Computed values

Si: the Si(001) surface with 2 P, 1 Si and 1 H added, structure 83387a by r²SCAN -> total energy change from the initial state -3.92 eV